Within r2SCAN, MgPd₆Al₈ intermetallic (space group R3̄, no. 148) is found to have a width of hyperbolic range of 0.00 eV and a mean interband ε2 from 800 to 2500 nm of 19.

Ba₈SrAu₄ intermetallic (space group C2/m, no. 12) was studied in r2SCAN, where its net spin moment (with spin-orbit coupling) equals 0.51 μB per formula unit.

Tl2PbCeSe4 (space group P2/m) was studied in r2SCAN+rVV10, where its electrons per atom (filled shells, Ce 5d) equals 2.1, its electrons per atom (filled shells, Ce 4f) equals 1.0, its band centre from the valence band top (filled shells, Ce 4f) equals -1.27 eV, its electrons per atom (filled shells, Se 4p) equals 4.5 and its band centre from the valence band top (filled shells, Se 4p) equals -2.25 eV.

the rubidium sodium protactinium bromide RbNaPaBr₆ (space group P3̄1c, no. 163) was studied in r2SCAN+rVV10, where its distance to the next valence band of its spin equals 0.00 eV and its distance to the valence top of the other spin equals 2.46 eV.